Computed values

compound  symmetry  method  result
C22H20N4O6  P-1  r2SCAN+rVV10  2p-projected electron count per N site in the occupied bands 3.6; normalized first moment of the occupied N 2p projected density of states about the VBM -4.54 eV
Ti3Ni2Pd3  Immm  DFT-r2SCAN  3d-projected electron count per Ti site in the occupied bands 2.8; centre of gravity of the occupied Ti 3d states with respect to the Fermi energy -2.19 eV; 3d-projected electron count per Ni site in the occupied bands 8.8; centre of gravity of the occupied Ni 3d states with respect to the Fermi energy -2.10 eV; 4d-projected electron count per Pd site in the occupied bands 9.2; centre of gravity of the occupied Pd 4d states with respect to the Fermi energy -3.95 eV
CuPtPdRh  P4mm  DFT-r2SCAN  3d-projected electron count per Cu site in the occupied bands 9.7; centre of gravity of the occupied Cu 3d states with respect to the Fermi energy -2.36 eV
BiPdPtO6  P-31c  DFT-r2SCAN  6s-projected electron count per Bi site in the occupied bands 1.6; centre of gravity of the occupied Bi 6s states with respect to the Fermi energy -8.90 eV; 6p-projected electron count per Bi site in the occupied bands 1.2; centre of gravity of the occupied Bi 6p states with respect to the Fermi energy -4.81 eV; 4d-projected electron count per Pd site in the occupied bands 7.8; centre of gravity of the occupied Pd 4d states with respect to the Fermi energy -4.23 eV
MoTaZr2  P4mm  DFT-r2SCAN  4d-projected electron count per Zr site in the occupied bands 3.1; centre of gravity of the occupied Zr 4d states with respect to the Fermi energy -1.47 eV; 5d-projected electron count per Ta site in the occupied bands 3.9; centre of gravity of the occupied Ta 5d states with respect to the Fermi energy -1.90 eV; 4d-projected electron count per Mo site in the occupied bands 5.4; centre of gravity of the occupied Mo 4d states with respect to the Fermi energy -1.90 eV
Sn3Pt2Ba3  Cmcm  DFT-r2SCAN  5p-projected electron count per Sn site in the occupied bands 3.3; centre of gravity of the occupied Sn 5p states with respect to the Fermi energy -2.22 eV
LaCrF6  R-3m  r2SCAN+U  5d-projected electron count per La site in the occupied bands 0.8; normalized first moment of the occupied La 5d projected density of states about the VBM -4.56 eV; 4f-projected electron count per La site in the occupied bands 0.2; normalized first moment of the occupied La 4f projected density of states about the VBM -3.80 eV; 3d-projected electron count per Cr site in the occupied bands 3.9; normalized first moment of the occupied Cr 3d projected density of states about the VBM -2.05 eV
GaInCu  P4/nmm  DFT-r2SCAN  4s-projected electron count per Ga site in the occupied bands 1.2; centre of gravity of the occupied Ga 4s states with respect to the Fermi energy -6.16 eV; 4p-projected electron count per Ga site in the occupied bands 2.1; centre of gravity of the occupied Ga 4p states with respect to the Fermi energy -3.48 eV
Al10Ru2Yb  Cmcm  DFT-r2SCAN  3p-projected electron count per Al site in the occupied bands 2.1; centre of gravity of the occupied Al 3p states with respect to the Fermi energy -3.94 eV
C8H8N2O4S2  P-1  r2SCAN+rVV10  2p-projected electron count per C site in the occupied bands 2.9; normalized first moment of the occupied C 2p projected density of states about the VBM -4.02 eV; 1s-projected electron count per H site in the occupied bands 0.6; normalized first moment of the occupied H 1s projected density of states about the VBM -4.96 eV; 2p-projected electron count per O site in the occupied bands 4.8; normalized first moment of the occupied O 2p projected density of states about the VBM -2.91 eV
HoK3Si2O7  P63/mcm  DFT-r2SCAN  3p-projected electron count per K site in the occupied bands 6.0; normalized first moment of the occupied K 3p projected density of states about the VBM -12.00 eV; 5d-projected electron count per Ho site in the occupied bands 1.3; normalized first moment of the occupied Ho 5d projected density of states about the VBM -2.74 eV; 3p-projected electron count per Si site in the occupied bands 0.9; normalized first moment of the occupied Si 3p projected density of states about the VBM -3.70 eV
AlBiSeCl4  I-4  r2SCAN+rVV10  6s-projected electron count per Bi site in the occupied bands 1.9; normalized first moment of the occupied Bi 6s projected density of states about the VBM -9.40 eV; 6p-projected electron count per Bi site in the occupied bands 2.1; 3p-projected electron count per Al site in the occupied bands 1.5; 4p-projected electron count per Se site in the occupied bands 4.4; normalized first moment of the occupied Se 4p projected density of states about the VBM -1.26 eV
Pb2Rb2Si2O7  P-3m1  DFT-r2SCAN  3p-projected electron count per Si site in the occupied bands 0.9; normalized first moment of the occupied Si 3p projected density of states about the VBM -3.75 eV; 2p-projected electron count per O site in the occupied bands 5.1; normalized first moment of the occupied O 2p projected density of states about the VBM -2.07 eV
VGd4O4Se4  C2/m  DFT-r2SCAN  2p-projected electron count per O site in the occupied bands 4.8; normalized first moment of the occupied O 2p projected density of states about the VBM -3.92 eV; 4p-projected electron count per Se site in the occupied bands 4.7; normalized first moment of the occupied Se 4p projected density of states about the VBM -1.73 eV
InLa3Te2  Immm  r2SCAN+rVV10  5d-projected electron count per La site in the occupied bands 2.1; centre of gravity of the occupied La 5d states with respect to the Fermi energy -2.30 eV; 4f-projected electron count per La site in the occupied bands 0.1; centre of gravity of the occupied La 4f states with respect to the Fermi energy -1.94 eV; 5s-projected electron count per In site in the occupied bands 1.3; centre of gravity of the occupied In 5s states with respect to the Fermi energy -5.03 eV
La2Pd4Ge3Sb  P-4m2  DFT-r2SCAN  5p-projected electron count per Sb site in the occupied bands 3.3; centre of gravity of the occupied Sb 5p states with respect to the Fermi energy -3.79 eV